CsMg(N$_{3}$)$_{3}$ [No. 148] by r²SCAN => volume 19 Å³ per atom
Nb$_{6}$O$_{12}$I$_{7}$ [No. 12] by r²SCAN+rVV10 => density 4.42 g/cm³, energy above competing phases 30 meV/atom, cohesive energy 5.51 eV/atom
ScW2Rh [P4mm] by r²SCAN => calculated band gap 0.0 eV
BaAl(BO$_{3}$)(CO$_{3}$) [No. 161] by GGA-PBE => volume 12 Å³ per atom